First-principles data

The 119Sn Mössbauer spectrum of Ca2Cu2Sn (Immm) was studied in DFT (r2SCAN), where its isomer shift against CaSnO3 or SnO2 (Sn) equals 1.67 mm/s, its quadrupole splitting (Sn) equals -0.31 mm/s, its field gradient Vzz (Sn) equals 3.71 ×10²¹ V/m² and its field gradient's asymmetry (Sn) equals 0.19. Within DFT (r2SCAN), the 119Sn Mössbauer effect in F₆Sn₂V (P3̄m1) is found to have an isomer shift against CaSnO3 or SnO2 (Sn) of 3.54 mm/s, a quadrupole splitting (Sn) of 1.58 mm/s, a field gradient Vzz (Sn) of -19.0 ×10²¹ V/m² and a field gradient's asymmetry (Sn) of 0.00. Within DFT (r2SCAN), the 119Sn Mössbauer effect in Sn₄VZn (P4/mcc) is found to have an isomer shift against CaSnO3 or SnO2 (Sn) of 2.41 mm/s, a quadrupole splitting (Sn) of 1.56 mm/s, a field gradient Vzz (Sn) of -17.7 ×10²¹ V/m² and a field gradient's asymmetry (Sn) of 0.61. Within r2SCAN+rVV10, the 119Sn Mössbauer effect in BaS₅Sn₂ (Pccn) is found to have an isomer shift against CaSnO3 or SnO2 (Sn) of 1.22 mm/s, a quadrupole splitting (Sn) of -0.22 mm/s, a field gradient Vzz (Sn) of 2.59 ×10²¹ V/m² and a field gradient's asymmetry (Sn) of 0.23. The 119Sn Mössbauer effect in Bi₂S₆SnSr (R3) was studied in r2SCAN+rVV10, where its isomer shift against CaSnO3 or SnO2 (Sn) equals 1.10 mm/s, its quadrupole splitting (Sn) equals 0.01 mm/s, its field gradient Vzz (Sn) equals -0.149 ×10²¹ V/m² and its field gradient's asymmetry (Sn) equals 0.00. Within r2SCAN+rVV10, the 119Sn Mössbauer spectrum of HgSnI2 (R3m) is found to have an isomer shift against CaSnO3 or SnO2 (Sn) of 4.03 mm/s, a quadrupole splitting (Sn) of -0.05 mm/s, a field gradient Vzz (Sn) of 0.59 ×10²¹ V/m² and a field gradient's asymmetry (Sn) of 0.00. Within DFT (r2SCAN), the 119Sn Mössbauer effect in AgAl₃La₃Sn₂ (P6̄2m) is found to have an isomer shift against CaSnO3 or SnO2 (Sn) of 1.97 mm/s, a quadrupole splitting (Sn) of 1.69 mm/s, a field gradient Vzz (Sn) of -20.4 ×10²¹ V/m² and a field gradient's asymmetry (Sn) of 0.00. Within DFT (r2SCAN), the 119Sn Mössbauer spectrum of KZrSnF7 (Pmna) is found to have an isomer shift against CaSnO3 or SnO2 (Sn) of 3.61 mm/s, a quadrupole splitting (Sn) of 1.68 mm/s, a field gradient Vzz (Sn) of -20.1 ×10²¹ V/m² and a field gradient's asymmetry (Sn) of 0.18.